Calculated properties

Formula	Symmetry	Functional	Maximum local magnetic moment [Bohr magnetons]	Saturation magnetic polarisation J_s [T]	Energetic preference for ferromagnetism over the lowest-lying alternative ordering [meV per magnetic atom]
CaV2S3	R-3c	r2SCAN meta-GGA	2.35	0.00	-139